1. tetragonal Cd<sub>4</sub>MnTe<sub>5</sub> [I-4]: PBE maximum spin magnetic moment on a single atom 4.060 μB